isolated slab of 8 cation layers cleaved from bulk α-Ga₂O₃ (corundum, R-3c) along the (01-12) plane, indexing cell 5.0 Å × 5.0 Å × 13.4 Å, H₂O uptake of 1 per 27 Å² per side | r2SCAN+rVV10 (remark: not checked against measurements) | surface stress f along the 4.99 Å cell axis (f > 0 for tension): 1.52 N/m | surface stress perpendicular to the 4.99 Å cell edge (tensile positive): 1.39 N/m | magnitude of the shear component of the surface stress along the 4.99 Å axis: 0.85 N/m